Simulation summary

When Se in P3$_1$21, #152 is calculated with SCAN (remark: doubtful: it relaxed to a cell whose proportions differ from the given one's by over 8%), the m$_e$* is 0.26 m_0.
We ran LDA on PbWO$_4$ in Pnna, #52 and found that its m$_e$* is 1.94 m_0.
When WMg$_3$O$_6$ in R$\bar{3}$, #148 is calculated with r2SCAN (remark: doubtful), the m$_e$* is 2.15 m_0.
We ran PBEsol on Zr$_2$PbSrO$_6$ in Pmm2, #25 (biaxially strained by +1.6% in the (010) plane, cell otherwise fixed) (remark: doubtful) and found that its m$_e$* is 1.30 m_0.
We ran r2SCAN+rVV10 on ScInO3 in Cc and found that its m$_e$* is 0.40 m_0.
We ran PBE on ordered In$_{0.5}$Al$_{0.5}$N in Cm, #8 and found that its m$_e$* is 0.16 m_0.
We ran LDA on CdSnO$_2$ in P4mm, #99 (in the SnMgO$_2$ lattice) and found that its m$_e$* is 0.31 m_0.
When 2H-SiC is calculated with RPBE, the m$_e$* is 0.37 m_0. Experimentally, SiC (alpha, wurtzite, P63mc) has an electron mass of 0.6 m_e (300 K).
When cubic elpasolite YNaCs$_2$F$_6$ is calculated with PBE, the m$_e$* is 0.47 m_0.
We ran PBE on ZnMg$_5$O$_6$ in C2/m, #12 and found that its m$_e$* is 0.32 m_0.
We ran TASK on SnZnO$_3$ in R3c, #161 and found that its m$_e$* is 0.25 m_0.
We ran SCAN on GaIn$_5$P$_6$ in P3m1, #156 and found that its m$_e$* is 0.10 m_0.
When Li$_4$OS in P$\bar{4}$3m, #215 is calculated with PBEsol, the m$_e$* is 0.43 m_0.
When Ti$_2$CaGeO$_6$ in Fm$\bar{3}$m, #225 is calculated with LDA, the m$_e$* is 0.53 m_0.
We ran RPBE on MoLiCsSe$_4$ in F$\bar{4}$3m, #216 and found that its m$_e$* is 3.26 m_0.
We ran LDA on SrLi$_2$GeS$_4$ in I$\bar{4}$2m, #121 (biaxial ε$_∥$ = -0.8%, (001) plane) and found that its m$_e$* is 0.40 m_0.
When TaPb$_2$LaO$_6$ in C2/m, #12 (biaxial ε$_∥$ = -3%, (001) plane) is calculated with PBE, the m$_e$* is 0.37 m_0.
We ran PBE+D3(BJ) on Al$_4$In$_3$P$_3$As$_4$ in R3m, #160 and found that its m$_e$* is 0.09 m_0.
We ran LDA on TiSiO$_4$ in Cmmm, #65 and found that its m$_e$* is 0.78 m_0.
We ran WC on ScLuGa2O6 in P-3m1 and found that its m$_e$* is 0.33 m_0.
When anatase HfO2 in I41/amd is calculated with r2SCAN, the m$_e$* is 0.62 m_0.
When NiPtZr$_2$Ge$_2$ in P$\bar{4}$m2, #115 is calculated with r2SCAN, the m$_e$* is 0.75 m_0.
When Al$_2$Ga$_2$AsSb$_3$ in R3m, #160 is calculated with mBJ, the m$_e$* is 0.17 m_0.
When Li2CuF4 in P21/c is calculated with PBE (remark: doubtful), the m$_e$* is 6.00 m_0.
When ordered Ge$_{0.5}$Si$_{0.5}$O$_2$ in Cmmm, #65 is calculated with PBE, the m$_e$* is 0.31 m_0.
When Al$_2$BiLaO$_6$ in I$\bar{4}$2m, #121 is calculated with revTPSS, the m$_e$* is 0.28 m_0.
When Sn2ZnO3 in C2/m is calculated with LAK (remark: doubtful), the m$_e$* is 0.47 m_0.
We ran r2SCAN on ordered Cd$_{0.5}$Zn$_{0.5}$Te in P$\bar{4}$m2, #115 and found that its m$_e$* is 0.10 m_0.
When fluorite CdF$_2$ (-4.5% [110] uniaxial strain, lateral dimensions fixed) is calculated with PBEsol+SOC, the m$_e$* is 0.38 m_0. Experimentally, unstrained CdF2 (Fm-3m) has an electron mass of 0.4 m_e.
When GeHf$_5$N$_8$ in Pm, #6 is calculated with PBEsol (remark: doubtful), the m$_e$* is 0.44 m_0.
We ran PBEsol on Ta$_2$SrBa$_3$O$_9$ in P$\bar{3}$m1, #164 (biaxial ε$_∥$ = +1.6%, (11$\bar{2}$0) plane) and found that its m$_e$* is 0.65 m_0.
We ran LDA on TiZrPb$_2$O$_6$ in R3m, #160 and found that its m$_e$* is 1.20 m_0.